TASK gives an O vacancy near the interface of amorphous Al2O3 on monolayer WSe2 (1.7 Å into the amorphous Al2O3 from interface 1, at a site bonded to 3 Al) (remark: one site in one model; a metastable level in HSE06; the same calculation in HSE06 missed its lab check) a (+1/0) charge transition level above the VBM of monolayer WSe2 of 0.39 eV.
PBEsol ΔSCF on r2SCAN+rVV10 geometries predicts that a C atom (bonded to 3 H and C; 2.7 Å above the adsorbate-free surface's top heavy atom) of intact adsorbed AlEt3 on bare GaAs(110) (coverage 0.74 per nm²) (remark: its lab check passed, but had no case like this; partly dissociated, with a bond stretched by over 18%) has an EB(C 1s) (adsorbate-free surface E_vac = 0, calibrated to one experimental line) of 289.91 eV.
r2SCAN molecular dynamics predicts that the P primary knock-on atom (PKA) in InP (No. 216) (bonded to 4 In, 144-atom cell at 0 K, kicked along [0.17 -1 0.01], 48° from pointing at a bonded neighbour, on a line that passes 1.7 Å from the In atom 4.6 Å ahead, one trajectory after a recoil of 15.7 eV) has a recoil atom displacement after 3.42 fs of 0.34 Å, a recoil atom displacement after 5.76 fs of 0.56 Å, a recoil atom displacement after 8.18 fs of 0.78 Å, a recoil atom displacement after 12.06 fs of 1.11 Å, a recoil atom displacement after 17.77 fs of 1.56 Å and a recoil atom displacement after 25.39 fs of 2.10 Å.
detailed balance with unit sticking on rev-vdW-DF2 gives ring fragment cyclo[C(CH2CH3)(SiI3)CHCHCHCH] on Ni/Si-terminated NiSi(010), axes b < a < c (remark: this method missed its lab check on binding energies) a log10(kd/s⁻¹) for desorption at 200 °C of -2.0, a log10(kd/s⁻¹) for desorption at 300 °C of 1.9 and a log10(kd/s⁻¹) for desorption at 400 °C of 4.7.
CCSD(T)//ωB97X-D3(BJ) predicts that dissociative electron ionisation of an isolated TiCl3(OAc) molecule giving neutral TiCl2(OAc), Cl⁺ and 2 outgoing electrons (remark: not checked against measurements; some of this molecule's thresholds have a large triples correction) has a thermochemical onset at 0 K of 16.26 eV.
GGA-PBEsol gives the band of the Si-O stretch of OH bonded to Si (mixed with the bend of OH bonded to Si; the lower in wavenumber of 2 such; one mode per cell) at the reacting site after the step O-H* + Ru(EtCp)(dmpd) → O-Ru(dmpd)* + EtCpH (dmpd = 2,4-dimethylpentadienyl) on OH-terminated α-cristobalite SiO2(101) with 4.9 single Si-OH groups per nm² (1.6 nm² cell) (remark: not checked against measurements; the product may have lower forms; rough, from few k-points) a per-cell infrared absorption intensity summed over x and y in the surface plane of 130 km/mol.
HSE06 on r2SCAN geometries predicts that a single Ti impurity in porous organosilicate glass (SiCOH) with methyl groups numbering two-thirds of the Si atoms (charge +2, Fermi level at mid-gap, mean over cells' lowest sites) (remark: not checked against measurements; the glass is a bond-switching model) has an E_sol (ref. free Ti atom) of -2.95 eV.
rev-vdW-DF2//r2SCAN+rVV10 predicts that atomic N adsorbed on bare zinc-blende ZnS(110) (coverage 0.82 per nm²) (remark: the same calculation in r2SCAN+rVV10 missed its lab check; a bond of the surface opens) has an energy of adsorption, negative when adsorption is favorable of -2.52 eV and an adsorption energy with respect to 1/2 N2(g) of 2.64 eV.
r2SCAN with a full core hole predicts that an O atom (neighbours In at 2.08 Å (which has 4 O), In at 2.20 Å (5 O), In at 2.22 Å (5 O), In at 2.23 Å (5 O); 2.3 Å from the defect) at an O vacancy (charge 0; the missing O was bonded to 3 In; nearest metals In at 1.7 Å, In at 1.9 Å, In at 2.3 Å, In at 3.1 Å and Ga at 3.3 Å) in a-InGaZnO (In:Ga:Zn = 2:1:1) (1 eV broadening, energy scale calibrated to ZnO's measured peak) (remark: such values missed their lab check; a learned potential made the glass) has an O K-edge absorption onset at a cross section of 0.25 Mb of 531.21 eV, an O K-edge absorption centroid position in the 528–548 eV window of 538.26 eV, an O K-edge NEXAFS peak position (1st of 3) of 533.4 eV, an O K-edge XAS peak position (peak 2 of 3) of 537.9 eV and an E_peak (O K-edge absorption, peak 3 of 3) of 545.2 eV.
r2SCAN+rVV10 gives Al/Ta co-substituted Pca2₁ ZrO2 (Al on 6.25% of cation sites, Ta on 6.25% of cation sites) (clamped to the polar phase's (001) plane at 0% biaxial strain, in its own lowest orientation, one quasi-random Zr28Al2Ta2O64 cell) (remark: not checked against measurements) an energy above the polar Pca2_1 film of 0.0 meV per formula unit.
HSE06 on r2SCAN geometries gives an O atom (bonded to 1 In and 3 Zn; 2.70 Å from the defect) at an O vacancy (charge +2; the missing O was bonded to 4 Zn; nearest metals Zn at 2.1 Å, Zn at 2.4 Å, Zn at 2.5 Å, Zn at 3.1 Å and Zn at 3.2 Å) in a-InZnO (In:Zn = 1:5) (remark: such values missed their lab check; a learned potential made the glass; includes a lasting rearrangement of the glass) an oxygen-17 quadrupolar coupling C_Q of 3.23 MHz.
HSE06 on r2SCAN geometries gives an O atom (bonded to 3 Ga; to 3 Ga and 1 Zn without the defect; 2.41 Å from the defect) at interstitial H (charge +1; as a hydroxyl; nearest metals Ga at 2.4 Å, Ga at 2.4 Å, Zn at 2.4 Å, Ga at 2.8 Å and Zn at 3.1 Å) in a-InGaZnO (In:Ga:Zn = 1:4:1) (remark: such values missed their lab check; a learned potential made the glass) an oxygen-17 quadrupolar coupling C_Q of 4.17 MHz.
LAK on r2SCAN geometries gives an O atom (bonded to 2 Ga and 1 Zn; 2.52 Å from the defect) at an O vacancy (charge +2; the missing O was bonded to 1 Ga and 2 Zn; nearest metals Zn at 2.1 Å, Zn at 2.1 Å, Ga at 2.5 Å, Zn at 2.9 Å and Zn at 3.3 Å) in a-GaZnO (Ga:Zn = 1:2) (remark: such values missed their lab check; a learned potential made the glass; includes a lasting rearrangement of the glass) an oxygen-17 quadrupolar coupling C_Q of 5.36 MHz.
RPBE ΔSCF on r2SCAN+rVV10 geometries predicts that a surface Ru atom (bonded to 6 Al and 4 Ru, and to C and Co of the adsorbate; level with the adsorbate-free surface's top heavy atom) beside intact adsorbed dicobalt hexacarbonyl tert-butylacetylene on bare RuAl(110) surface (coverage 1.00 per nm²) (remark: its lab check passed, but had no case like this; partly dissociated, with a bond stretched by over 18%; at best metastable, as a reacted form is lower) has a Ru 3d5/2 binding energy shift relative to the substrate peak of 0.29 eV.
HSE06 on r2SCAN geometries gives the 98 O atoms in a-InGaZnO (In:Ga:Zn = 3:1:1) (defect-free, quenched sample 6) (remark: such values missed their lab check; a learned potential made the glass) an all-site mean magnitude of C_Q (e²qQ/h) for ¹⁷O of 3.52 MHz, a mean absolute ¹⁷O quadrupolar coupling constant C_Q over the 43 sites coordinated by 3 metal atoms of 4.88 MHz and a mean absolute ¹⁷O quadrupolar coupling constant C_Q over the 55 sites coordinated by 4 metal atoms of 2.46 MHz.
harmonic transition-state theory on optB88-vdW//rev-vdW-DF2 predicts that the surface reaction HCOOH(ad) → CHOH(ad) + O(ad) on ethylbenzene-modified Mo(321) (1.2 molecules nm⁻²) (1.67 nm² cell, PhEt: ethylbenzene) (remark: the same calculation in rev-vdW-DF2 missed its lab check on clean surfaces' barriers) has a log10 k_fwd (s⁻¹) at 200 °C of 9.9, a log10 k_fwd (s⁻¹) at 300 °C of 10.4, a log10 k_fwd (s⁻¹) at 400 °C of 10.8 and a log10 of the reverse rate constant in s⁻¹ at 300 °C, per site at unit coverages of -0.7.
transition-state theory on r2SCAN+rVV10 predicts that a single Mg adatom on Cu(111) (remark: this method missed its lab check on barriers; only a scale, as the barrier is under 3 kT) has a site-to-site jump frequency per path along the easiest direction at 25 °C of 8e+11 s⁻¹, a site-to-site jump frequency per path along the easiest direction at 100 °C of 9.6e+11 s⁻¹, a site-to-site jump frequency per path along the easiest direction at 250 °C of 1.2e+12 s⁻¹ and a site-to-site jump frequency per path along the easiest direction at 400 °C of 1.3e+12 s⁻¹.
rev-vdW-DF2 gives the reaction Pt(CH3)3(Cp)* + O* → Pt(CH2)(CH3)2(Cp)* + OH* on Pt(111) (remark: this method missed its lab check) an E_act vs. separately adsorbed reactants of 1.30 eV.
optB86b-vdW on r2SCAN geometries predicts that the point defect Ni_{B} in HfB2 (No. 191) (remark: not checked against measurements; may not be converged with the cell's size) has a Ni impurity formation energy, referenced to bulk Ni and bulk B of 1.89 eV.
r2SCAN+rVV10 predicts that a short-circuited metal-insulator-metal stack (metal: Pt(111), insulator: wurtzite Al0.67Sc0.33N(0001)) (8 cation planes thick, ordered alloy with zigzag chains of the rarer cation, fcc Pt strained to fit the film, abrupt single-domain model, with Ta in place of the metal of the electrode's first plane at its top interface, polarized away from the top interface, at the interface that the polarization points away from) (remark: not checked against measurements; an electrode reconstructed) has a N_contacts/A for N(film)–Ta(electrode) of 25.3 per nm², a closest N(film)···Ta(electrode) contact of 2.27 Å, a mean contact distance d(N_film–Ta_electrode) of 2.37 Å, a N_contacts/A for Al(film)–Ta(electrode) of 14.5 per nm², a closest Al(film)···Ta(electrode) contact of 2.71 Å and a mean contact distance d(Al_film–Ta_electrode) of 2.91 Å.
r2SCAN meta-GGA predicts that the (H_{i}–F_{O}) defect complex in cubic Sc2O3 (No. 206) (charge 0, C1 symmetry) has a shortest defect bond length d_H-Sc from a single-k-point calculation in the 80-site supercell of 1.960 Å, a mean F–Sc distance over 2 neighbors of the defect F atom in a 80-site cell with one k-point of 2.188 Å and a net spin magnetic moment of 0 μ_B.
PBEsol on HSE06 geometries gives Mg on B's site next to O on N's site in h-BN (P63/mmc) (at the measured lattice, charge -1, spin 1/2, about Cs symmetry, nucleus: B with 3 N at 1.48 to 1.51 Å, with the most spin) an isotropic component of the boron-11 hyperfine interaction of 64.7 MHz, an A_dip(¹¹B) (A∥ = A_iso + 2A_dip) of 23.2 MHz, a nuclear quadrupole coupling constant of ¹¹B of 0.99 MHz and a ∫(ρ↑ − ρ↓) dV over the atom's Voronoi cell of 0.363 electrons.
rev-vdW-DF2 gives Sb2Te3 (No. 166) (tetradymite structure) an a of 4.323 Å and a c lattice constant of 30.561 Å.
HSE06 hybrid DFT predicts that a single O vacancy near where noncrystalline Al2O3 meets the (11-20) face of ZnO (4.2 Å into the amorphous Al2O3 from interface 2, at a site bonded to 3 Al) (remark: one site in one model; one charge is only metastable; this method missed its lab check; includes rebonding) has a defect transition level above the valence band of ZnO for charge 0 → +1, without lattice relaxation after the transition of 0.79 eV, a relaxation energy after the vertical transition from charge 0 to +1 of 1.82 eV and a ΔQ = (Σ mi ΔR_i²)^½ between charge states +1 and 0 of 4.2 amu^½ Å.
rev-vdW-DF2 gives Al–CH3 bond cleavage in Al(acac)(CH3)2* giving Al(acac)(CH3)* + CH3* on Ru(10-11) (acac: acetylacetonate) an Al-C bond length in the transition state (breaking bond) of 2.75 Å, a rigid-slab imaginary frequency at the first-order saddle point, given as a positive number of 80 cm⁻¹, a net Bader charge of the adsorbate at the transition state of -0.40 e and a zero-point energy contribution to the forward activation barrier of -0.03 eV.
r2SCAN ΔSCF on r2SCAN+rVV10 geometries gives an F atom (bonded to C, and to Zr of the surface) of intact adsorbed octafluorocyclobutane on hydroxyl-covered monoclinic ZrO2(-111) with a bridging OH density of 4.5 × 10¹⁴ cm⁻² (coverage 0.75 per nm²) (remark: not checked against measurements) a F 1s core-electron binding energy shift (ΔCEBE) relative to F bound to C in an isolated C4F8 molecule of -0.78 eV, an initial-state term of ΔEB(F 1s) relative to F attached to C in C4F8 gas of 0.71 eV and a core-hole screening part of the F 1s CLS relative to F bonded to C in an isolated C4F8 molecule of -1.49 eV.
DD-PBE0 on HSE06 geometries predicts that the (N_{O}–Ga_{Hf}) defect complex in ordered Hf0.5Zr0.5O2 (No. 7) (polar orthorhombic phase, Hf and Zr in alternate (001) planes, charge +1, spin 1/2, on the O site with 2 Hf and 1 Zr at a mean 2.11 Å, about C1 symmetry, nucleus: Zr with 7 O at 2.04 to 2.31 Å, 3.08 Å from the atom with the most spin) has an e²qQ/h (⁹¹Zr) of -42.6 MHz and a ∫(ρ↑ − ρ↓) dV over the atom's Voronoi cell of 0.010 electrons.
ωB97M(2) with measured sublimation enthalpies and rev-vdW-DF2's formation energy of the solid predicts that MoSi2(s) formation via MoCl4(g) + 4 SiH2I2(g) → MoSi2(s) + 2 SiCl2(g) + 8 HI(g) (remark: the same calculation in ωB97M-V missed its lab check) has a ΔHr at 298 K of 3.01 eV.
optB86b-vdW on r2SCAN geometries predicts that the point defect Cr_{Ti} in Ti3SiC2 (No. 194) (the lowest of the inequivalent sites) (remark: not checked against measurements) has a Cr impurity formation energy, referenced to bulk Cr and bulk Ti of 1.64 eV.
harmonic transition-state theory on optB88-vdW//rev-vdW-DF2 gives the reaction Ni(CH2CHCH2)(Cp)* → Ni(CH2CHCH)(Cp)* + H* on Ni-terminated δ-Ni2Si(100) (axes b < a < c) precovered with 5.7 CH3 per nm² (1.05 nm² cell) (remark: the same calculation in rev-vdW-DF2 missed its lab check on clean surfaces' barriers; the layer rearranges into a higher form than its reference, and a lower one may exist; may be too fast, as any rise to the separated fragments isn't counted) a log10 k_fwd (s⁻¹) at 200 °C of 3.4, a log10 k_fwd (s⁻¹) at 300 °C of 5.0, a log10 k_fwd (s⁻¹) at 400 °C of 6.1 and a log10 of the reactive sticking coefficient at 300 °C, neglecting site blocking by the layer of -5.3.
r2SCAN meta-GGA gives F on N's site next to Zn on Ga's site in wurtzite GaN (P63mc) (charge -1) (remark: such values missed their lab check) an initial-state N 1s core-level binding energy shift relative to the pristine crystal for an atom 2.5 Å from the defect center of -0.95 eV, an initial-state N 1s core-level binding energy shift relative to the pristine crystal for an atom 2.7 Å from the defect center of -0.67 eV, an initial-state N 1s core-level binding energy shift relative to the pristine crystal for an atom 2.8 Å from the defect center of -0.61 eV, an initial-state N 1s core-level binding energy shift relative to the pristine crystal for an atom 2.9 Å from the defect center of -0.42 eV, an initial-state N 1s core-level binding energy shift relative to the pristine crystal for an atom 3.0 Å from the defect center of -0.44 eV and an initial-state N 1s core-level binding energy shift relative to the pristine crystal for an atom 3.6 Å from the defect center of -0.27 eV.
rev-vdW-DF2 predicts that CH3CH(CH3)NCC adsorbed on the Co/Si termination of CoSi2(110) has a shortest C–Si bond length between adsorbate and surface of 1.87 Å, a shortest N–Si bond length between adsorbate and surface of 1.79 Å, a shortest N–Co bond length between adsorbate and surface of 2.12 Å, a maximum C–C bond distance in the adsorbate of 1.53 Å and a longest intra-adsorbate C-N bond length of 1.50 Å.